Formula, Symmetry, Functional, Result
La4MgTi3O12, P-1, r²SCAN+U, absolute difference between majority- and minority-spin VBM energies 3.09 eV; opposite-spin conduction band edge above the CBM 0.10 eV
Ho5Si3B, P6_3/mcm, DFT (r2SCAN), real part ε1 of the complex permittivity for 633 nm light 3.2; imaginary dielectric function ε2(633 nm) 15